DFT results

According to MACE-MPA-0 (machine-learned potential), tetragonal Mn<sub>2</sub>NiAl<sub>3</sub> in P4/mmm has a polycrystalline shear modulus in the Voigt-Reuss-Hill approximation of 74.74 GPa, an E<sub>VRH</sub> of 189.9 GPa, an elastic tensor component C<sub>11</sub> of 239.8 GPa, an elastic tensor component C<sub>12</sub> of 77.57 GPa, an elastic tensor component C<sub>13</sub> of 115.4 GPa and an elastic tensor component C<sub>33</sub> of 156.3 GPa.
According to PET-OMat-S (machine-learned potential), trigonal Cr<sub>4</sub>Zn<sub>2</sub>CN in P-3m1 has a polycrystalline shear modulus in the Voigt-Reuss-Hill approximation of 86.79 GPa, an E<sub>VRH</sub> of 215.4 GPa, an elastic tensor component C<sub>11</sub> of 244.2 GPa, an elastic tensor component C<sub>12</sub> of 52.26 GPa, an elastic tensor component C<sub>13</sub> of 104.8 GPa and an elastic tensor component C<sub>33</sub> of 241.3 GPa.
At the DFT (r2SCAN) level, Sn₆SSeTe₄ in #8 (remark: doubtful: it relaxed to a cell whose proportions differ from the given one's by over 8%) shows a polycrystalline shear modulus in the Voigt-Reuss-Hill approximation of 4.02 GPa, an E<sub>VRH</sub> of 10.18 GPa, a Poisson's ratio (Hill) of 0.267, a v<sub>L</sub> (polycrystal) of 1.609 km/s and a transverse elastic wave velocity in the polycrystal of 0.907 km/s.
At the PET-MAD-S 1.6 (machine-learned potential) level, tetragonal InGaPSb in P-4m2 shows a polycrystalline shear modulus in the Voigt-Reuss-Hill approximation of 29.38 GPa, an E<sub>VRH</sub> of 74.96 GPa, an elastic tensor component C<sub>11</sub> of 98.81 GPa, an elastic tensor component C<sub>12</sub> of 24.71 GPa, an elastic tensor component C<sub>13</sub> of 42.40 GPa and an elastic tensor component C<sub>33</sub> of 85.09 GPa.
According to PET-OMat-S (machine-learned potential), tetragonal SrNiGa<sub>3</sub> in I4mm has a polycrystalline shear modulus in the Voigt-Reuss-Hill approximation of 27.32 GPa, an E<sub>VRH</sub> of 71.38 GPa, an elastic tensor component C<sub>11</sub> of 100.3 GPa, an elastic tensor component C<sub>12</sub> of 27.71 GPa, an elastic tensor component C<sub>13</sub> of 51.40 GPa and an elastic tensor component C<sub>33</sub> of 93.71 GPa.
According to DFT-PBEsol, cubic CaSiO3 perovskite in Pm-3m has a polycrystalline shear modulus in the Voigt-Reuss-Hill approximation of 162.8 GPa, an E<sub>VRH</sub> of 395.6 GPa, an elastic tensor component C<sub>11</sub> of 378.3 GPa, an elastic tensor component C<sub>12</sub> of 158.1 GPa and an elastic tensor component C<sub>44</sub> of 211.6 GPa.
At the PET-OMat-S (machine-learned potential) level, tetragonal Pt<sub>5</sub>NiSnSi<sub>2</sub> in I-4m2 shows a polycrystalline shear modulus in the Voigt-Reuss-Hill approximation of 53.56 GPa, an E<sub>VRH</sub> of 144.8 GPa, an elastic tensor component C<sub>11</sub> of 226.8 GPa, an elastic tensor component C<sub>12</sub> of 164.4 GPa, an elastic tensor component C<sub>13</sub> of 116.0 GPa and an elastic tensor component C<sub>33</sub> of 229.7 GPa.
At the PET-OMat-S (machine-learned potential) level, Cu3AgGe2S4Se2 in P1 shows a polycrystalline shear modulus in the Voigt-Reuss-Hill approximation of 24.39 GPa, an E<sub>VRH</sub> of 64.81 GPa, a Poisson's ratio (Hill) of 0.329, a v<sub>L</sub> (polycrystal) of 4.439 km/s, a transverse elastic wave velocity in the polycrystal of 2.243 km/s and a Debye temperature Θ<sub>D</sub> from the average sound velocity of 272.1 K.